Simulation summary

Fm-3m Co2MnGe(100)/Fm-3m MnSe(100) interface
functional: r2SCAN+rVV10
remark: this method failed a lab check: work of separation
work of separation per unit area: 2.14 J/m2

P63/mmc WS2(0001) on P4/nmm SnO(001)
functional: r2SCAN+rVV10
work of separation per unit area: 0.273 J/m2
shortest distance across the interface: 3.76 Å
dipole-induced potential shift at the interface: 0.109 eV

R-3m Bi(0001) on Fddd RuGa2(001)
functional: r2SCAN+rVV10
remark: this method failed a lab check: work of separation
work of separation per unit area: 1.58 J/m2

Pnnm CaCl2(010) on Fd-3m Ge(100)
functional: r2SCAN+rVV10
work of separation per unit area: 0.404 J/m2
shortest distance across the interface: 2.58 Å
dipole-induced potential shift at the interface: 0.500 eV

Pnma MoO3(100)/R-3m RbSmS2(11-20) interface
functional: r2SCAN+rVV10
work of separation per unit area: 0.469 J/m2
shortest distance across the interface: 2.42 Å
dipole-induced potential shift at the interface: 1.56 eV

I4/mmm Pt2Si(100)/Fdd2 Sr3P4(110) interface
functional: r2SCAN+rVV10
remark: this method failed a lab check: work of separation
work of separation per unit area: 1.69 J/m2

P6_3/mmc BaNiO3(10-10)/P6_3mc MgTe(10-10) interface
functional: r2SCAN+rVV10
work of separation per unit area: 0.815 J/m2
shortest distance across the interface: 2.06 Å
dipole-induced potential shift at the interface: -3.46 eV

F-43m AlP(110) on F-43m CdSe(110)
functional: r2SCAN+rVV10
work of separation per unit area: 0.644 J/m2
shortest distance across the interface: 2.27 Å
dipole-induced potential shift at the interface: 0.0240 eV

Im-3m Na(100)/Pm-3m Ti3AlN(100) interface
functional: r2SCAN+rVV10
work of separation per unit area: 0.949 J/m2
shortest distance across the interface: 3.30 Å
contact potential difference: -1.48 eV

P2_1/c La2SiO5(100)/I4_1/a CaMoO4(112) interface
functional: r2SCAN+rVV10
work of separation per unit area: 1.15 J/m2
shortest distance across the interface: 2.46 Å
dipole-induced potential shift at the interface: -1.96 eV

Pnma BaCu2S2(001) on R-3c AlF3(0001)
functional: r2SCAN+rVV10
work of separation per unit area: 1.01 J/m2
shortest distance across the interface: 2.24 Å
dipole-induced potential shift at the interface: -3.25 eV

P-3m1 MgI2(0001) on P-31m SrSb2O6(10-11)
functional: r2SCAN+rVV10
work of separation per unit area: 0.244 J/m2
shortest distance across the interface: 3.26 Å
dipole-induced potential shift at the interface: -0.331 eV